Simulation summary

Crystal	Space group	System	Theory	Remark	Result
Ge4 Hf1 Si4 Ti2 Zr1	C222	-	CHGNet 0.3.0 (machine-learned potential)	-	atomic volume 16.6 Å³/atom
SiGe	C2/m	-	PET-MAD-S 1.6 (machine-learned potential)	-	formation energy 0.00 eV atom⁻¹
N1 Si1 Ti2	R-3m	+2.25% (11-20) biaxial strain, out-of-plane dimension fixed	PET-OMat-S (machine-learned potential)	-	ΔE vs. the undeformed cell 14.29 meV atom⁻¹; direction-averaged in-plane stress σ<sub>ip</sub> (positive for tension) 7.713 GPa
Li2Cu2WS4	I-42m	-	PBE	-	density of states N(E) averaged over approximately E<sub>F</sub> ± 0.2 eV 0.824 states/eV per atom
Tl3AsSe2S	Cm	-	PET-OMAD-S (machine-learned potential)	-	atomic volume 27.0 Å³/atom
In1 La1 Mg1 O4	I4mm	-	SevenNet-0 (machine-learned potential)	without LO-TO splitting	top zone-centre optical mode 732 1/cm
2H-AgInO2	P63/mmc	-1% biaxial strain in the (0001) plane	LDA	doubtful: the differences between the cells may be largely numerical noise or rounding	m<sub>e</sub>* 0.30 m_0
As1 Ca1 Hg1 I1	Pmm2	-	PBE+SOC	-	atomic volume 40.0 Å³/atom
B2 C4 Co19 Lu5	P6/mmm	-	PBE	-	lattice parameter a 4.957 Å; c-axis length 16.28 Å
B2 AuZn	Pm-3m	(001) biaxial strain, ε = -2%	PBE	-	lowest zone-centre optic mode frequency (negative when imaginary) 127.0 1/cm
Mo3NbS8	Pmm2	-	PBE+D3(BJ)	-	atomic volume 17.5 Å³/atom
C1 N1 Nb1 Ti1	R3m	-	vdW-DF	-	density of states N(E) averaged over approximately E<sub>F</sub> ± 0.2 eV 0.379 states/eV per atom